Simulation summary

Formula; System; Theory; Remark; Ground-state intrinsic atomic orbital charge q_IAO of F [e]
SiO2/Si(001); "added F atom (bonded to 1 Si at 1.57 Å; 3.9 Å into the amorphous SiO2 from the interface) at an O dangling bond (backed by one Si) with F in place of the O (charge 0; 3.9 Å into the amorphous SiO2 from the interface) in a stack"; HSE06; one small model of the interface; -0.54